Si0.5Ge0.5(100) with each dimer bearing OH at its Si end and H at its Ge end, on alternating sides from dimer to dimer along the row, band of the symmetric C-H stretch of CH3 bonded to N (6 modes per cell) at the reacting site after the step O-H* + Hf(NMe2)4 → O-Hf(NMe2)3* + HNMe2, cell covering 1.2 square nanometres / rev-vdW-DF2 (remark: not checked against measurements; one random arrangement of the alloy; the product may have lower forms) / IR intensity per cell from the dynamic dipole normal to the surface: 51 km/mol
α-cristobalite SiO2(101) with 4.9 single silanols per nm², band of the C-H stretch of CH3 bonded to C (mixed with the antisymmetric C-H stretch of CH2 bonded to C and Zn; one mode per cell) at the reacting site after the step Hf-O-H* + ZnEt2 → Hf-O-ZnEt* + C2H6 (earlier: HfCl4 binds at O-H and loses Cl as HCl, then H2O replaces the grafted group's Cl with OH, releasing HCl (three times)), 1.6 nm² cell / DFT-PBEsol (remark: not checked against measurements; another conformer than in r2SCAN+rVV10; the product may have lower forms; rough, from few k-points) / integrated IR absorption intensity per cell, summed over both in-plane polarisations: 2.1 km/mol
β-Si3N4(10-10) covered with NH2 (4.5 nm⁻²) and NH (4.5 nm⁻²), band of the scissor of NH2 bonded to Hf and Si (mixed with the scissor of NH2 bonded to Si; one mode per cell) at the reacting site after the step N-H* + HfCl4 → N-HfCl3* + HCl, cell covering 1.3 square nanometres / DFT-PBEsol (remark: not checked against measurements; the product may have lower forms) / IR intensity per cell from the dynamic dipole normal to the surface: 16 km/mol
H-passivated Si(100)-2×1 surface made up of H–Si–Si–H dimers, band of the C-C stretch of CH3 bonded to C (mixed with the N-C stretch of CH2 bonded to C and N; the 3rd highest in wavenumber of 3 such; 2 modes per cell) at the reacting site after the step Si-H* + Hf(NEtMe)4 → Si-Hf(NEtMe)3* + HNEtMe, cell covering 1.2 square nanometres / DFT-PBEsol (remark: not checked against measurements; the product may have lower forms; rough, from few k-points) / integrated IR absorption intensity per cell, summed over both in-plane polarisations: 82 km/mol